Crystal; Symmetry; Case; Functional; Remark; Result
a-Al2O3 (F coverage: 7.2 nm⁻²); -; reaction aniline → NHPh* + H* (by N-H scission), simulation cell cross-section 1.11 nm²; ωB97M-V//r2SCAN+rVV10; "r2SCAN+rVV10 missed its lab check on barriers; includes a rearrangement of the surface; one patch of a glass that a learned potential made; the slab has a lower form"; transition-state energy relative to the adsorbed state 1.92 eV
the reaction TiF4* + AlI2* → AlFI2* + TiF3* on Al-terminated Al3Ti(110); -; -; r2SCAN+rVV10//rev-vdW-DF2; the same calculation in rev-vdW-DF2 missed its lab check; ΔE‡ from the separately adsorbed reactants 0.70 eV
inward diffusion of C at the stepped Ir(211) surface; -; 1.4 C atoms/nm², from its most stable site up to 2.15 Å deep to that 2.15 to 4.3 Å deep; rev-vdW-DF2 + harmonic transition-state theory; -; "log₁₀[k(200 °C)/s⁻¹] -14.7; log₁₀[k(300 °C)/s⁻¹] -9.9; log₁₀[k(400 °C)/s⁻¹] -6.6"
aq. reaction forming W(O)2(OH)(NH2) plus W(O)2(OH)2 from NH3 plus W(O)2(OH)(OW(O)2(OH)); -; 1 M in pure H2O, no dissociation, no explicit solvent waters; r2SCAN-D4/SMD//B3LYP-D4; checked against only a few measurements; Gibbs free energy of reaction at 25 °C 17.9 kJ/mol
amorphous InGaZnO4 with a low mass density of 5.24 g cm⁻³; -; "O atom (bonded to 1 In, 1 Ga and 1 Zn; 3.32 Å from the defect) at an O vacancy (charge 0; the missing O was bonded to 2 Ga and 1 Zn; nearest metals Ga at 1.6 Å, Ga at 1.7 Å, Zn at 2.6 Å, Ga at 3.3 Å and Zn at 3.5 Å)"; LAK on r2SCAN geometries; "such values missed their lab check; a learned potential made the glass"; ¹⁷O quadrupolar coupling constant C_Q 5.44 MHz
GeAsSe; Pnna, no. 52; C_i center; r2SCAN+rVV10; -; "Q_Bader(C), q = +1 -1.23 e; Q_Bader(C), q = 0 -1.24 e; Q_Bader(C), q = -1 -1.24 e; Q_Bader(C), q = -2 -1.24 e"
tetragonal ZrO2; -; Se_O center, using elemental reference phases for the atomic chemical potentials; rev-vdW-DF2 with HSE06 band edges; not checked against measurements; "defect formation energy E^f for a mid-gap Fermi level 7.10 eV; equilibrium charge state for a mid-gap Fermi level 0.00 e"
intermetallic Sr2Pt2In; C2/c, no. 15; r²SCAN geometry, b < c < a setting; r2SCAN + spin-orbit coupling + Boltzmann transport with a constant mean free path; "the same calculation in r2SCAN missed its lab check; a component's sign depends on the scattering that is assumed"; orientationally averaged weak-field ordinary Hall coefficient at 295 K -5.65 ×10⁻¹⁰ m³/C
(0001) surface of β-Si3N4 with 6.0 OH and 6.0 NH groups per square nanometre; -; "reaction O-[C4H12NSi]* + Hf(NMe2)4 → O-Hf(NMe2)3* + [C4H12NSi]NMe2 (Hf(NMe2)4 = tetrakis(dimethylamido)hafnium) at a full inhibitor layer of bis(dimethylamino)dimethylsilane (bound by SiMe2(NMe2)2 + H* → SiC4H12N* + C2H7N; 2.0 per nm²), supercell area 1.50 nm², p_gas = 10 Pa"; transition-state theory on HSE06-D3(BJ)//r2SCAN+rVV10; "not checked against measurements; from a constrained structure, not a true saddle; the slab has a lower form; with estimated vibrations"; common logarithm of the forward reaction rate coefficient (per second, from the adsorbed state) at 250 °C -23.0
gas-phase reaction Hf(NHtBu)4 → Hf(NH2)(NHtBu)3 + Me2C=CH2; -; -; transition-state theory on r2SCAN-D4//PBE0-D3(BJ); not checked against measurements; "log10 k_uni (s⁻¹) in the high-pressure limit at 200 °C -17.7; log10 k_uni (s⁻¹) in the high-pressure limit at 300 °C -12.2; log10 k_uni (s⁻¹) in the high-pressure limit at 400 °C -8.4"
tetragonal HfO2 (P42/nmc) whose cation sites are 12.5% La and 6.25% Ce and whose O sites are 3.12% vacant for charge compensation; -; fully relaxed, single Hf26La4Ce2O62 SQS; r2SCAN+rVV10; "the tetragonal cell is distorted, and is tetragonal only on average; the cell is held, and may deform if free"; "mean Born effective charge on La atoms 4.25 e; mean Born effective charge on Hf atoms 5.23 e; mean Born effective charge on Ce atoms 5.31 e; mean Born effective charge on O atoms -2.64 e"
clean Si(001)-2×1 with rebonded SB steps; -; reaction SiH4(g) → SiH3* + H* (dissociative adsorption) at two neighbouring rebonded atoms at a step's foot (bare Si and bare Si), 4.73 nm² cell; r2SCAN+rVV10; "not checked against measurements; the steps were kept buckled, though a level form with spins is lower in some methods"; adsorption energy of the reactant before it reacts (negative values mean binding) -0.44 eV
gaseous NH3; -; name: ammonia; ωB97M-V//ωB97X-D3(BJ); -; "N 2p component of the MO emptied upon vertical ionization 91 %; N 2s component of the MO emptied upon vertical ionization 8 %; RMS radius of the orbital vacated by vertical ionization 1.0 angstrom"
bare Cu(111) slab; -; "bis(ethylcyclopentadienyl)ruthenium adsorbed on a full inhibitor layer of benzotriazole (bound by benzotriazole → C6H4N3* + ½ H2; 4.7 per nm²), simulation cell cross-section 1.48 nm²"; rev-vdW-DF2//r2SCAN+rVV10; not checked against measurements; adsorption energy of the intact molecule, negative when bound -0.53 eV
unsupported 5-cation-layer Hf0.5Zr0.5O2 (101) slab cleaved from the tetragonal P42/nmc phase; -; indexing cell: 3.6 × 3.6 × 5.2 Å, cation order: alternating Hf/Zr planes, NH3 coverage: 1 per 45 Å² cell on each face; r2SCAN+rVV10; not checked against measurements; bulk energy of the parent phase with respect to monoclinic P21/c bulk 94.9 meV per cation
the aqueous cleavage of the Ge-Sn bond of GeH3-SnH3 (a cluster model of GeSn) by OH⁻; -; 3 further explicit waters, etchant at 1 mol/L, direct path with no adduct; PBE0-D3(BJ)/SMD//B3LYP-D4; this method missed its lab check; "Gibbs energy change ΔG for forming the prereaction complex from the separated reactants at 25 °C 29.5 kJ/mol; G_rel of the first TS (Ge-O forming, Ge-Sn breaking) at 25 °C, referenced to the free reactants 72.2 kJ/mol; relative free energy of the post-cleavage intermediate carrying a new group on its center (25 °C, sum of isolated reactants set to zero) 56.9 kJ/mol; G(TS2) − G(separated reactants) for H transfer at 25 °C 102.6 kJ/mol; Gibbs free energy change from the separated reactants to the product complex at 25 °C 53.5 kJ/mol"
the reaction Ru(dmbd)(CO)3* + O* → Ru(CO)3* + CH3C(CH2)C(CH2)(CH3)O* on Ru(0001) precovered with 7.5 O per nm²; -; 1.59 nm² cell, dmbd: 2,3-dimethylbutadiene; optB88-vdW//rev-vdW-DF2; "the same calculation in rev-vdW-DF2 missed its lab check on clean surfaces' barriers; the barrier may be too high, as the path starts above the reactants' lowest state; only an estimate, as no saddle converged; the clean surface's cell may differ in width; the clean surface's value is doubtful"; ΔΔE_TS (covered − clean, each vs. gas phase) 2.26 eV
splitting of the silicon–hydrogen bond of SiH(GeH3)F–H (a cluster mimicking SiGe) by HF dissolved in water; -; 3 additional explicit water molecules, 1 M etchant, associative mechanism; ωB97M-V/SMD//B3LYP-D4; this method missed its lab check; "Gibbs energy change ΔG for forming the prereaction complex from the separated reactants at 25 °C 28.0 kJ/mol; G(TS1) − G(separated reactants) for Si–F formation at 25 °C 32.4 kJ/mol; G(adduct intermediate) − G(separated reactants) at 25 °C 25.0 kJ/mol; Gibbs free energy ΔG at 25 °C of the second transition state, in which the Si–H bond breaks and hydrogen is transferred, referenced to infinitely separated reactants 63.3 kJ/mol; Gibbs free energy change from the separated reactants to the product complex at 25 °C -69.5 kJ/mol"
aqueous oxidation of the Si-H bond of Si(SiH3)(PH2)(OH)-H (a cluster model of silicon with phosphorus) by H2O2; -; 3 additional explicit water molecules, 1 M etchant, stepwise oxidation; ωB97M-V/C-PCM//B3LYP-D4; "this method missed its lab check; in ωB97M-V/SMD it lies below a neighboring minimum, so is no barrier from that side"; Gibbs free energy difference ΔG at 25 °C of transition state 1 (Si-O formation accompanied by H transfer) with respect to the sum of the isolated reactants 75.0 kJ/mol
oxygen vacancy (V_O) close to the interface between amorphous SiO2 and amorphous InGaZnO4; -; 0.3 Å into the amorphous SiO2 from interface 1, total charge 0, reaction: the O vacancy + H2 → 2 H on its cations; RPBE; "one path at one site in one model; may include a change elsewhere in the stack; not checked against measurements"; "energy change from the isolated neutral site and gaseous H2 to the initial state 0.94 eV; saddle-point energy relative to the neutral site and H2 at infinite separation 2.13 eV; FS energy referenced to the separated reactants, neutral site and gas-phase H2 0.42 eV"
surface reaction cyclo[CCCHCH(O)CHCH](ads) → cyclo[CCCCHCH(O)CH](ads) + H(ads) on Mo(110); -; -; harmonic transition-state theory on RPBE//rev-vdW-DF2; -; "decadic logarithm of the forward rate coefficient in s⁻¹ at 200 °C -0.6; decadic logarithm of the forward rate coefficient in s⁻¹ at 300 °C 1.9; decadic logarithm of the forward rate coefficient in s⁻¹ at 400 °C 3.6; log10 of the backward rate constant in site⁻¹ s⁻¹ at 300 °C and unit coverages 3.9"
monoclinic HfO2; P21/c; Tc on Hf's site, net spin 1 μB at charge -4 and 0 μB at charge -5; HISS; "one charge is never the lowest (negative U); this method missed its lab check"; "transition level (4−/5−) above Ev 5.95 eV; transition level (4−/5−) below Ec 0.63 eV"
bare W(110) slab; -; inhibitor layer of acetic acid (bound by AcOH → C2H3O2* + ½ H2), 1.48 nm² supercell, coverage of 0.7 molecules/nm²; r2SCAN+rVV10; -; E_vac − EF 4.37 eV
bare rutile TiO2(110); -; reaction SiMe3(NMe2) → SiMe3* + NMe2* (dissociative adsorption), periodic surface cell, 1.15 nm²; r2SCAN+rVV10; sensitive to the slab's thickness; "q_Bader of the reacting Ti atom at the TS 2.32 e; q_Bader of the reacting O atom at the TS -1.25 e; q_Bader of the reacting Si atom at the TS 2.93 e; q_Bader of the reacting N atom at the TS -1.30 e"
a-In–Ga–Zn–O with cation ratio In:Ga:Zn = 2:1:1; -; O atom (neighbours Ga at 1.88 Å (which has 5 O), In at 2.07 Å (6 O), In at 2.20 Å (6 O)), quenched structure 1, no defects, broadening of 1 eV, energy axis shifted so the ZnO peak matches experiment; LAK with a full core hole on r2SCAN geometries; "not checked against measurements; a learned potential made the glass"; "maximum cross-section σ_max of the 1st of 4 O K-edge absorption peaks 1.20 Mb; O K-edge absorption cross section at the 2nd of 4 peaks 0.59 Mb; O K-edge absorption cross section at the 3rd of 4 peaks 0.57 Mb; O K-edge XAS peak cross-section (peak 4 of 4) 0.56 Mb"
substitutional N on the O site in amorphous In-Ga-O (In:Ga = 2:1); -; on O site, pre-defect bond distances 1.90 Å to Ga and 2.14/2.20/2.43 Å to In; HSE06 (relaxed in HSE06); "a learned potential made the glass; not checked against measurements, and a related check on crystals missed; one site in one model"; effective correlation energy U_eff -0.29 eV
water-solvated [WF4(OH)(H2O)] complex; -; six-coordinate octahedral, total spin 1/2; ωB97M-V/SMD//B3LYP-D4 with no outer waters; -; "energy of the highest occupied molecular orbital -8.654 eV; orbital energy of the possibly diffuse LUMO -0.348 eV; ΔG_solv (implicit solvent) -128.7 kJ/mol; molecular dipole moment 12.35 D"
zinc-blende InP; -; Sb_In center, q = +2, no scattering by free electrons or holes; HSE06 (partly with r2SCAN force constants) + T-matrix and Boltzmann transport; "the same calculation in r2SCAN missed its lab check on dopants that give free carriers; the defect's scattering is probably a little low"; "κL at 300 K with 1 × 10¹⁷ defects/cm³ 71.7 W/m·K; lattice thermal conductivity κL (300 K, 1e18 defects/cm³) 71.1 W/m·K; 300 K lattice thermal conductivity at a defect density of 1E19 cm-3 66.2 W/m·K; lattice thermal conductivity κL (300 K, 1e20 defects/cm³) 44.9 W/m·K; lattice thermal conductivity κL (300 K, 1e21 defects/cm³) 21.1 W/m·K"
a shorted capacitor of polar (Pca21) Hf0.5Zr0.5O2 (001) between Si-ended WSi2(001) electrodes; -; 8 cation planes thick, ordered alloy, tetragonal WSi2 strained to fit the film, abrupt single-domain model, polarization counted from cubic fluorite; r2SCAN+rVV10; the same calculation in HSE06 missed its lab check; "n-type SBH (polarization away from the interface) 1.53 eV; φBn at the interface where P points from the film into the electrode 2.13 eV; depth of the valence-band maximum below the electrode Fermi level (P away from the interface) 3.10 eV; p-type SBH (polarization into the interface) 2.50 eV"
gaseous LaBr2; -; name: lanthanum dibromide; binary-encounter-Bethe (BEB) theory on Hartree-Fock orbitals with an ωB97M-V threshold; "not checked against measurements; Hartree-Fock's electronic state may differ from DFT's"; "electron-impact TICS at 8 eV 0.867 Å²; electron-impact TICS at 10 eV 1.55 Å²; electron-impact TICS at 12 eV 2.66 Å²; electron-impact TICS at 15 eV 5.53 Å²; electron-impact TICS at 20 eV 8.98 Å²; electron-impact TICS at 30 eV 12.4 Å²"
α-cristobalite SiO2(101) with 4.9 Q3 silanols (single Si-OH) per nm²; -; "reaction O-Hf(NEtMe)2(OH)* + H2O → O-Hf(NEtMe)(OH)2* + HNEtMe (co-reactant's ligand exchange; following O-H* + Hf(NEtMe)4 → O-Hf(NEtMe)3* + HNEtMe and then O-Hf(NEtMe)3* + H2O → O-Hf(NEtMe)2(OH)* + HNEtMe; the grafted Hf is bonded to one O and one OH of the surface), periodic surface cell, 1.63 nm²"; transition-state theory on ωB97M-V//r2SCAN+rVV10; "r2SCAN+rVV10 missed its lab check on barriers; a lower path may exist"; "log₁₀ of the first-order rate constant for reaction from the adsorbed state, in s⁻¹, at 300 °C 8.5; log₁₀ of the first-order rate constant for reaction from the adsorbed state, in s⁻¹, at 400 °C 9.0"
H2(ads) → 2 H(ads) on acac-covered Rh(111) (1.3 ligands nm⁻²); -; 1.57 nm² cell, acac: acetylacetonate; r2SCAN+rVV10//rev-vdW-DF2; "not checked against measurements; it may split as it lands; the slab's lower magnetic state isn't used"; surface reaction energy ΔE, each adsorbate in its own cell -0.61 eV